adsorbed NH3 on the (100) surface of iridium (slab cell with a surface area of 1.19 nm²) was studied in harmonic free energies on rev-vdW-DF2 (remark: rough, and ignores reactions), where its equilibrium surface density of the adlayer, 200 °C, 10 Pa NH3 equals 0.8 per nm², its equilibrium surface density of the adlayer, 300 °C, 10 Pa NH3 equals 0.8 per nm² and its equilibrium surface density of the adlayer, 400 °C, 10 Pa NH3 equals 0.0 per nm².